HfCo2Ga in Fm-3m, -3% uniaxial strain along [111] | DFT-r2SCAN | volume 13.2 Å³ per atom
ordered Si0.5Ge0.5 in P3m1, at a pressure of 6 GPa | DFT-PBEsol | volume 19.9 Å³ per atom
PtAg3 in Pm-3m, +3% strain along [111], no Poisson relaxation | EAM (force field) (remark: without LO-TO splitting) | top optical phonon 187 cm⁻¹
Cu2HgBr3I in P1 | DFT-r2SCAN | volume 29.3 Å³ per atom
TiRhCuSn in F-43m | DFT-r2SCAN | energy of formation -0.48 eV per atom
Bi2ScAlO6 in R3 | WC | volume 12.3 Å³ per atom
ordered CaAl0.5Ga0.5NbO5 in C2 | DFT-PBEsol | hole mass (harmonic mean over directions) 2.368 m_e
ordered PbSe0.5Te0.5 in Pmm2 | DFT-r2SCAN | volume 32.8 Å³ per atom
ordered AlAs0.8Sb0.2 in I-4m2, -1% strain applied along the [001] axis | DFT-r2SCAN | mean transverse strain 0.328 %
MnGe in P6/mmm | PBEsol+DMFT | largest lasting moment of a d shell in the paramagnet 1.813 μB | largest instantaneous moment of a d shell 2.543 μB
Y2CuZnP2O2 in P-4m2 | DFT-HSE06 | energy of formation -1.90 eV per atom
HgHfBr6 in R-3 | DFT-HSE06 | calculated smallest direct gap 2.542 eV